{"formula": "Bi5SbSe3Te6", "case": "neutral Te vacancy (site 5 of 6) in a sheet, 30-atom cell", "xc": "DFT-HSE06", "remark": "doubtful", "ionization potential [eV]": 4.94}
{"formula": "ordered Hf0.5Ti1.5Ga", "sg": "#26", "xc": "r²SCAN+SOC", "density of states within about 0.4 eV of the Fermi level [states/eV per atom]": 1.009}